step NH3* → NH2* + H* on hfac-precovered Ir(211) (1.6 hfac/nm²), 1.82 nm² cell, hfac: hexafluoroacetylacetonate; rev-vdW-DF2 (remark: not checked against measurements); reaction energy for separately adsorbed reactants and products -0.30 eV
the reaction SiH2Cl2* → SiHCl2* + H* on Ru/Si-terminated CsCl-type RuSi(110) precovered with 2.1 tmm per nm², 0.97 nm² cell, tmm: trimethylenemethane; optB88-vdW//rev-vdW-DF2 (remark: not checked against measurements; the surface itself rearranges; the layer rearranges into a higher form than its reference, and a lower one may exist; an adsorbed state may be short-lived; it may split as it lands); reaction energy for separately adsorbed reactants and products -0.54 eV
the reaction ZrCp2Cl2* + Al(CH3)3* → ZrCp2Cl* + Al(CH3)3Cl* on Al-terminated D023-ZrAl3(110); RPBE//rev-vdW-DF2 (remark: this method puts whole depositions too far uphill); reaction energy for separately adsorbed reactants and products 0.12 eV
splitting of adsorbed Al(CH3CH(CH2)CH3)2Cl into surface-bound Al(CH3CH(CH2)CH3)2 and one chlorine adatom on the aluminum-terminated (100) face of NiAl; rev-vdW-DF2 (remark: this method puts whole depositions too far uphill); reaction energy for separately adsorbed reactants and products -0.22 eV
reaction Al(CH3CH(CH2)CH3)Cl* → AlCl* + CH3CH(CH2)CH3* on Al/Cu-terminated η2-CuAl(001) (axes b < c < a); RPBE//rev-vdW-DF2 (remark: this method puts whole depositions too far uphill); reaction energy for separately adsorbed reactants and products 0.19 eV
glassy SiO_x at x = 1.5 (Si44O66 structural model), reaction Si-Si + H2 → Si-H + H-Si of one molecule with one Si-Si bond, representative 2.34 Å Si–Si bond, attacked Si with 2 O + 2 Si neighbours, leaving Si with 4 Si at 96°, 97°, 104° to the bond; rev-vdW-DF2 on r2SCAN+rVV10 geometries (remark: the same calculation in r2SCAN+rVV10 missed its lab check on reaction energies; the glass is a bond-switching model); overall reaction energy from the free gas molecule and guest-free glass to the product (negative if downhill) 0.62 eV
AlH(CH3)2* → Al(CH3)2* + H* over Al-terminated Al3Ti(110) in the presence of 8.6 CH3 per nm², surface cell area 1.4 nm²; RPBE//rev-vdW-DF2 (remark: this method puts whole depositions too far uphill; an adsorbed state may be short-lived; the layer rearranges into a lower form than its reference; the surface itself rearranges; the layer has a lower arrangement that the search missed; the layer is metastable); reaction energy for separately adsorbed reactants and products 2.79 eV
bare Ge(100) showing the p(2×2) buckled-dimer structure, reaction ZrCp(NMe2)3 → Zr(C5H5)(NMe2)2* + NMe2* (dissociative adsorption), 1.28 nm² surface cell; rev-vdW-DF2//r2SCAN+rVV10 (remark: not checked against measurements); reaction energy ΔE, separated reactants → product -1.60 eV; reaction energy at the most stable site found, from separated reactants to product -2.15 eV
hydroxylated monoclinic HfO2(-111), with 2.3 terminal OH, 2.3 bridging OH and 2.3 H2O per nm², reaction O-H* + HfCl4 → O-HfCl3* + HCl (first ligand exchange), 1.31 nm² supercell; rev-vdW-DF2//r2SCAN+rVV10 (remark: not checked against measurements; other bonds change too); reaction energy from separated reactants to separated products -0.96 eV
the reaction SiH2SiH2* → 2 SiH2* on Ni-terminated δ-Ni2Si(100) (axes b < a < c) precovered with 2.9 PF3 per nm², 1.05 nm² cell; RPBE//rev-vdW-DF2 (remark: not checked against measurements; the layer rearranges into a higher form than its reference, and a lower one may exist); reaction energy for separately adsorbed reactants and products 0.21 eV
reaction Rh(MeCp)(chd)* → Rh(cyclo[C(CH2)CHCHCHCH])(chd)* + H* on Rh(100), chd: 1,3-cyclohexadiene; optB88-vdW//rev-vdW-DF2 (remark: this method puts whole depositions too far uphill; an adsorbed state has a lower form, perhaps behind a barrier; an adsorbate's ring lies on the surface, and has nearly left its metal); reaction energy for separately adsorbed reactants and products -3.04 eV
the reaction SiHCl2* → SiHCl* + Cl* on Si/Ti-terminated C54-TiSi2(131) (axes a < b < c); r2SCAN+rVV10//rev-vdW-DF2 (remark: not checked against measurements); reaction energy for separately adsorbed reactants and products -1.06 eV
formation of Al(N(CH3)2)2* and (Cp)* from Al(N(CH3)2)2(Cp)* on RuAl(110) terminated by both Al and Ru atoms; rev-vdW-DF2 (remark: this method puts whole depositions too far uphill; an adsorbate's ring lies on the surface, and has nearly left its metal); reaction energy for separately adsorbed reactants and products 0.17 eV
AlHCl* → AlCl* + H* step on the (101) face of Al/Cu-terminated θ-CuAl2; RPBE//rev-vdW-DF2 (remark: this method puts whole depositions too far uphill); reaction energy for separately adsorbed reactants and products -0.26 eV
CH3CH2CH2C* → CH3CH2CHC* + H* on the Ni/Si-terminated NiSi(010) surface (lattice parameters b < a < c); RPBE//rev-vdW-DF2 (remark: not checked against measurements); reaction energy for separately adsorbed reactants and products -0.06 eV
WO3 with an amorphous structure, reaction W-O + HF → W-F + H-O of one molecule with one W-O bond, W–O bond length 1.69 Å (typical site), attacked W coordination 6 O, leaving O coordination 1 W; r2SCAN+rVV10 (remark: this method missed its lab check on reaction energies; a learned potential made the glass; its cells are open ones, with large voids; the search is unsure in glasses with a metal; the attacked bond doesn't fully break); overall reaction energy from the free gas molecule and guest-free glass to the product (negative if downhill) -0.22 eV